DFT results

1. otherwise H-covered Si(001)-2×1, reaction AsH3(g) → AsH2* + H* (dissociative adsorption) at neighbouring atoms of two dimers in one row (bare Si and bare Si), 2.36 nm² cell: HSE06-D3(BJ)//r2SCAN+rVV10 (remark: not checked against measurements) adsorption energy before reaction (negative if bound) -0.89 eV, reaction energy (from the separated reactants to the product) -2.85 eV